{"compound": "AgCa3Mg2", "space_group": "C2/m, #12", "system": "neutral B in an interstitial position, 36-atom cell, from the pure elements", "method": "r²SCAN+SOC", "remark": "doubtful: it includes the strain energy of another functional's geometry", "E_form [eV]": 1.20}
{"compound": "CoRu5", "space_group": "R32, #155", "system": "neutral O in an interstitial position, 24-atom cell, Ru-rich", "method": "DFT-PBEsol", "E_form [eV]": 1.17}